Computed values

## Ca8As5Se [No. 82], point defect Bi_As (site 1 of 2), substituted fraction x = 1/10
r2SCAN+SOC results
remark: doubtful: it includes the strain energy of another functional's geometry
energy of substitution: 0.85 eV

## Bi2Ge3O9 [No. 176], point defect Si_Bi, substituted fraction x = 1/4
r2SCAN+D3(BJ) results
total spin moment per cell: 1 μ_B
max. atomic spin moment ms: 0.169 μ_B

## CsRbOsO4 [I-4, No. 82], potassium replacing rubidium, 1 in 4
DFT-r2SCAN results
theoretical widest band gap in the vicinity of the Fermi level: 1.691 eV
theoretical ε(lowest unoccupied) − ε(highest occupied): 1.691 eV

## ordered TaW0.5Mo1.5N2 [No. 99], point defect O_N (site 2 of 4), substituted fraction x = 1/16
SOGGA11 results
density of states within about 0.4 eV of the Fermi energy: 0.321 states/eV per atom

## Mo6PtGa [No. 200], neutral point defect V_Pt, 32-atom supercell
revTPSS results
density of states within about 0.4 eV of the Fermi energy: 0.762 states/eV per atom

## TiCoRh [P2/c]
DFT-PBEsol results
volume per atom: 12.8 Å³ per atom

## ScZr5Rh6(010) [No. 65], film thickness 13.8 Å
HSEsol results
work function: 4.06 eV

## RhPd4Zn5(101) [No. 123], film thickness 8.9 Å
DFT-r2SCAN results
mean nearest-neighbor separation: 2.544 Å
slab thickness between the outermost nuclei: 8.120 Å
minimum nearest-neighbour distance: 2.475 Å

## ordered PbSe0.5Te0.5(010) [No. 12], film thickness 17.8 Å
BEEF-vdW results
ionization potential (IP): 4.96 eV

## La2Pt3NiIn2(11-20) [No. 156], film thickness 9.1 Å
r2SCAN+rVV10 results
remark: doubtful: it includes the strain energy of another functional's geometry
surface energy γ: 1.35 J/m2

## wolframite-type ScNbO4 [P2/c], Hf substituting for Sc, 1 in 4
DFT-r2SCAN results
length of lattice vector a: 4.841 Å
b: 5.691 Å
cell parameter along the c axis: 5.106 Å
average nearest-neighbor distance at the 6-coordinate dopant site: 2.093 Å
change in cell volume per atom: 0.710 %

## BeZn2Te3 [Imm2], (100) surface, 10.4 Å film
HSE12 results
theoretical min. direct gap: 3.162 eV

## SrPdAl3 [I4mm], (100) surface, 8.7 Å film
DFT-PBEsol results
remark: doubtful
density of states within about 0.2 eV of the Fermi energy: 0.487 states/eV per atom

## AuAg8 [No. 139]
PET-OMAD-S (machine-learned potential) results
ΔHf: -0.02 eV atom⁻¹

## Hf2ZrMo3N6(10-10) [No. 189], film thickness 8.8 Å
DFT-r2SCAN results
work function: 4.13 eV

## Ruddlesden-Popper Sr3Mn2O7, neutral point defect V_Sr (12-fold site), 48-atom supercell
r2SCAN+rVV10 results
remark: not the ground state
total spin moment per cell: 26 μ_B
max. atomic spin moment ms: 2.531 μ_B

## CaTaNO2(100) [No. 140], film thickness 5.4 Å
DFT-HSE06 results
ionization potential (IP): 5.78 eV

## TaW3S5Se3 [No. 6], neutral point defect V_W (next to 2 S and 4 Se), pure-element reservoirs, 24-atom supercell
PET-MAD-S 1.6 (machine-learned potential) results
remark: doubtful: it includes the strain energy of another functional's geometry
formation enthalpy: 4.27 eV

## KLiRhF6 [No. 149]
DFT-PBEsol results
remark: without LO-TO splitting
highest phonon wavenumber at q = 0 (without LO–TO splitting): 595 1/cm

## CuNi5Se8 [F-43m]
DFT-HSE06 results
density of states within about 0.4 eV of the Fermi energy: 0.458 states/eV per atom

## Mg2GaPN4 [No. 31]
optPBE-vdW results
remark: doubtful: it includes the strain energy of another functional's geometry
ΔHf: -0.91 eV atom⁻¹

## Pb7S3Se4 [C2/m], Br substituting for S (site 1 of 2), 1 in 9
PET-OMat-S (machine-learned potential) results
energy of substitution: -0.44 eV

## zinc-blende gallium(III) nitride [No. 216]
DFT-HSE06 results
theoretical widest band gap in the vicinity of the Fermi level: 3.008 eV
theoretical ε(lowest unoccupied) − ε(highest occupied): 3.008 eV
experiment: band gap 3.3 eV (zincblende, 0 K)

## anti-NiAs-type niobium mononitride, point defect B_N, substituted fraction x = 1/18
optB88-vdW results
remark: doubtful: it includes the strain energy of another functional's geometry
energy of substitution: 1.85 eV